With rev-vdW-DF2, we obtain for tetragonal Rh2Au2CTe [P4mm] a ρ_calc of 11.56 g/cc, a mean distance to the closest neighbouring atom of 2.317 angstrom, a lattice constant a of 3.680 angstrom, a c lattice constant of 7.843 angstrom and an average Te-site bond length (first coordination sphere) of 2.545 angstrom. With r2SCAN, we obtain for fluorite-type CoSi2 [Fm-3m] (+3% uniaxial deformation along [111]) a DOS near EF (about ±0.2 eV) of 0.331 states/eV per atom, an average band velocity magnitude at EF of 7.625 10⁵ m/s, a strain energy of 7.827 meV atom⁻¹ and a stress along the uniaxial loading direction (positive for tension) of 6.774 GPa. With PBEsol, we obtain for thortveitite-type Mg2As2O7 [C2/m] (remark: doubtful) a lowest Γ-point phonon frequency excluding acoustic modes (imaginary reported as negative) of -95.79 1/cm. Calculations on CaMnSbBr [Pmm2] with PBEsol (remark: not the ground state) yield a volume per atom of 27.4 Å³/atom.